Mg2Ge3O8 (space group C2/m) / hybrid DFT (HSE06) / formation energy per atom -2.1 eV per atom
TaNbC (space group P3m1) / DFT (PBEsol) / formation energy per atom -0.6 eV per atom
Li3CuCl4 (space group Pmn21) / DFT (r2SCAN) / formation energy per atom -1.7 eV per atom
La2Y (space group I4/mmm), no spin / r2SCAN+rVV10 / formation energy per atom 0.0 eV per atom
Pt5CuAs (space group P4/mmm) / r2SCAN+rVV10 / formation energy per atom -0.2 eV per atom
Zr6Ge2Si9P (space group Cmcm) / DFT (r2SCAN) / formation energy per atom -0.7 eV per atom
KCr2O4 (space group P21/m) / r2SCAN+U / formation energy per atom -2.2 eV per atom
MoO3 (space group Cc) / DFT (r2SCAN) / formation energy per atom -2.0 eV per atom; vs lab value: MoO3 (Pnma): formation enthalpy = -1.929 eV/atom (298 K)
SrYSc4Ga2Si2S2 (space group Pmmn) / DFT (r2SCAN) / formation energy per atom -1.3 eV per atom
Cu2Zn3SiS6 (space group P31m) / hybrid DFT (HSE06) / formation energy per atom -0.8 eV per atom
MgHfAs2 (space group R-3m) / DFT (PBEsol) / formation energy per atom -0.8 eV per atom
ZnMnTeO6 (space group P312) / DFT (r2SCAN) / formation energy per atom -1.5 eV per atom
Ga2SiTe (space group I-42d) / HSE06+D3 / formation energy per atom -0.2 eV per atom
TlCdF3 (space group P4/nmm) / r2SCAN+rVV10 / formation energy per atom -2.3 eV per atom
Na2SiO3 (space group Cc) / DFT (r2SCAN) / formation energy per atom -2.5 eV per atom; vs lab value: Na2SiO3 (Cmc21): formation enthalpy = -1554.9 kJ/mol, or -2.6859 eV/atom (298 K)
ScHf4N4 (space group I4/m) / DFT (r2SCAN) / formation energy per atom -1.8 eV per atom
Cs2K2Mg3F10 (space group I4/mmm) / r2SCAN+rVV10 / formation energy per atom -3.5 eV per atom
HgIn2HfS6 (space group I41/amd) / r2SCAN+rVV10 / formation energy per atom -0.9 eV per atom
Sc4WRu5 (space group P4/m) / DFT (r2SCAN) / formation energy per atom -0.6 eV per atom
Ag8Ru8O27 (space group Pm) / DFT (r2SCAN) / formation energy per atom -0.7 eV per atom
CdAl2O4 (space group Pnma) / DFT (r2SCAN) / formation energy per atom -2.7 eV per atom; vs lab value: CdAl2O4 (phase not stated): formation enthalpy = -1919 kJ/mol, or -2.8413 eV/atom (298 K)
Cs12TiSn3Te12 (space group P1) / HSEsol / formation energy per atom -1.0 eV per atom
Ti6Ni17Ge4Si3 (space group I4/mmm) / DFT (r2SCAN) / formation energy per atom -0.5 eV per atom
Pb3Sc4O12 (space group R3) / DFT (r2SCAN) / formation energy per atom -2.5 eV per atom
TaNi4Zn (space group F-43m) / DFT (r2SCAN) / formation energy per atom -0.2 eV per atom
Sr2MgN2 (space group P21/m) / r2SCAN+rVV10 / formation energy per atom -0.8 eV per atom
Ba4Sb2S (space group I-42d) / r2SCAN+rVV10 / formation energy per atom -1.6 eV per atom
MgBeSi2N4 (space group Pc) / hybrid DFT (HSE06) / formation energy per atom -1.2 eV per atom
Ge3MoTe3O2F16 (space group P1) / r2SCAN+rVV10 / formation energy per atom -2.3 eV per atom
Zr6Ru6OsAl (space group R-3) / DFT (r2SCAN) / formation energy per atom -0.7 eV per atom
Si2O3Se (space group Ima2) / DFT (r2SCAN) / formation energy per atom -2.3 eV per atom
AgAl3P2Te2 (space group P-4m2) / r2SCAN+rVV10 / formation energy per atom -0.5 eV per atom